Simulation summary

ωB97M-V//ωB97X-D3(BJ) gives gaseous VEt3(OH) (name: triethyl(hydroxo)vanadium) (remark: not checked against measurements) a vertical ionization energy of 7.25 eV, an adiabatic ionization energy of 6.90 eV, a vertical electron affinity of 0.89 eV, an adiabatic electron affinity of 1.47 eV and an anion vertical detachment energy of 1.91 eV.

CCSD(T)//ωB97X-D3(BJ) predicts that gaseous BCl2(OtBu) (name: (tert-butoxy)dichloroborane) (remark: not checked against measurements; the ion is at best metastable) has an anion vertical detachment energy of 1.31 eV.

ωB97M-V/C-PCM//B3LYP-D4 predicts that aqueous H3PO4 etching of the Hf–O bond of Hf(OH)3-OY(OH)2(H2O) (cluster model of doped/mixed HfO2) (3 extra explicit H2O, [etchant] = 1 M, incoming ligand coordinates to the metal first) (remark: this method missed its lab check; in ωB97M-V/SMD it lies below a neighboring minimum, so is no barrier from that side; includes the metal's uptake of water; the metal may hold too few waters; forms with a further bridge, which can be much lower, were left out) has a Gibbs energy of the second transition state relative to the separated reactants (H transfer, 25 °C) of -191.0 kJ/mol.

HSE06 gives Mn on Ga's site next to O on N's site in wurtzite GaN [P63mc] (charge +1, spin 2, about Cs symmetry, nucleus: Mn with 3 N at 1.93 to 1.94 Å and 1 O at 2.15 Å, part of the defect and with the most spin) a net spin on the atom (in its Voronoi cell) of 3.877 electrons, a net s spin on the atom (in its PAW sphere) of 0.034 electrons, a net p spin on the atom (in its PAW sphere) of 0.042 electrons and a net d spin on the atom (in its PAW sphere) of 3.708 electrons.

r2SCAN ΔSCF on HSE06 geometries gives a Ge atom (bonded to 3 Si at 2.40 to 2.54 Å; 2.1 Å from the defect's centre; 2.1 Å into the Si0.5Ge0.5 from the interface) at a Si vacancy (charge 0; 0.7 Å into the Si0.5Ge0.5 from the interface) in a stack of pseudomorphic Si0.5Ge0.5 on Si(001) (remark: atoms' shifts narrowly missed their lab check; one small model of the interface) a core-level Ge 2p binding-energy shift (relative to the same atom without the defect) of -0.26 eV.

rev-vdW-DF2 on r2SCAN+rVV10 geometries predicts that one Ne atom in amorphous InGaZnO4 network (at one cell's bottleneck, in a ring of 2 Ga, 2 In, 1 Zn and 5 O atoms, centred 1.79 Å from the nearest atom of the undisturbed glass, closest contact Ne to O 2.31 Å) (remark: not checked against measurements; a learned potential made the glass; bonds of the glass change) has a barrier to permeation (highest point of the easiest path through the glass, relative to the free gas) of 2.44 eV and a barrier to diffusion (highest point of the easiest path through the glass, relative to the lowest site) of 1.68 eV.

rev-vdW-DF2 gives the reaction IrCp(CO)2* → Ir(cyclo[CCHCHCHCH])(CO)2* + H* on Ir(111) precovered with 5.6 CO per nm² (lateral cell area: 1.61 nm²) a C-H distance in the transition state (breaking bond) of 1.52 Å, a magnitude of the transition state's imaginary frequency (rigid slab) of 642 cm-1, a net Bader charge on the adsorbate in the transition state of -0.06 e and a zero-point correction to the forward barrier of -0.14 eV.

PBEsol on r2SCAN geometries gives vacancy-mediated migration of Y in Ta2C [P-3m1] (on the Ta sublattice, in a pair with one Ta vacancy) (remark: the same calculation in r2SCAN missed its lab check) an activation energy of diffusion at a fixed vacancy concentration of 2.98 eV.

DD-PBE0 on HSE06 geometries predicts that F on O's site next to F on O's site in α-Al2O3 [R-3c] (charge -1, spin 1/2, about C1 symmetry, nucleus: F with 2 Al at 1.89 to 1.93 Å and 1 F at 2.06 Å, part of the defect, 1.89 Å from the atom with the most spin) (remark: this charge is never the stable one) has an isotropic ¹⁹F hyperfine coupling a of 80.6 MHz, an axial ¹⁹F hyperfine coupling b (A∥ = a + 2b) of 47.3 MHz and a net spin on the atom (in its Voronoi cell) of 0.051 electrons.

r2SCAN+rVV10 gives the reaction Ge-O-H* + Zr(NMe2)4 → Ge-O-Zr(NMe2)3* + HNMe2 (next cycle's ligand exchange; following O-H* + GeCl4 → O-GeCl3* + HCl and then O-GeCl3* + H2O → O-GeCl2(OH)* + HCl and then O-GeCl2(OH)* + H2O → O-GeCl(OH)2* + HCl and then O-GeCl(OH)2* + H2O → O-Ge(OH)3* + HCl; the grafted Ge is bonded to one O of the surface) on α-cristobalite SiO2(101) with 4.9 single silanols per nm² (1.63 nm² cell) a highest occupied level of the slab (before the step, relative to vacuum) of -8.07 eV, a lowest unoccupied level of the slab (before the step, relative to vacuum) of -1.61 eV, a highest occupied level of the slab (after the step, with any gaseous product gone, relative to vacuum) of -5.04 eV and a lowest unoccupied level of the slab (after the step, with any gaseous product gone, relative to vacuum) of -1.37 eV.

r2SCAN+rVV10 gives one Sn atom on free-standing monolayer 1H-MoTe2 with one Te vacancy in the upper face (where it lands from above) a Bader charge of Sn of 0.20 e, a Hirshfeld moment of Sn of 0.21 μB, a net spin moment of 2 μB and a shortest Sn-Mo distance of 2.95 Å.

r2SCAN+rVV10 gives the reaction B(C2H5)2* → BH(C2H5)* + C2H4(g) (β-hydride elimination; the group's β H atom goes to the B atom that bore the alkyl) at the two atoms of one dimer (Ge-B(C2H5)2 and Ge-H) on otherwise H-covered Si(001)-2×1, with its top layer of Ge (lateral cell size 2.36 nm²) (remark: not checked against measurements; no saddle was found) an activation barrier of 1.73 eV.

HISS predicts that an N vacancy with added F near the interface of pseudomorphic Al0.25Ga0.75N on GaN(0001) (1.0 Å into the Al0.25Ga0.75N from interface 1, the Ga face, (0001), of GaN against Al0.25Ga0.75N) (remark: one site in one model; the same calculation in HSE06 missed its lab check) has a transition level above valence band of GaN (+2/0) of 3.22 eV.

HSE06 predicts that a Si DB backed by three C atoms near the 4H-SiC(0001)/Al2O3 interface (0.8 Å into the 4H-SiC from interface 1, the Si face, (0001), of 4H-SiC against Al2O3, total charge 0, reaction: Si• + HCl → Si-Cl + H) (remark: one path at one site in one model; the start was held apart, and is no minimum; not checked against measurements) has an energy of the initial state relative to the neutral dangling bond alone and HCl in the gas of 1.22 eV.

rev-vdW-DF2 gives a 4-layer stack of MoSe2 in AbA CaC AcA CaC stacking (sites lettered from the bottom, anions in capitals) (remark: not checked against measurements; sensitive to the choice of valence shells) an interlayer binding energy (per interface) of 22.86 meV/Å².

r2SCAN molecular dynamics gives one impact of a neutral 25 eV He atom on bare W(100) (incident along the normal, on a line that passes 0.55 Å from W at the top and 1.49 Å from W 1.5 Å below the top, slab at 0 K, depths below the host's highest atom, negative above it) (remark: one trajectory, not a mean) a gain in potential energy (at 0.4 fs) of 0.03 eV, a gain in potential energy (at 2.2 fs) of 0.10 eV, a gain in potential energy (at 4.1 fs) of 0.27 eV, a gain in potential energy (at 6 fs) of 1.29 eV, a gain in potential energy (at 8.5 fs) of 18.53 eV and a gain in potential energy (at 11.1 fs) of 3.21 eV.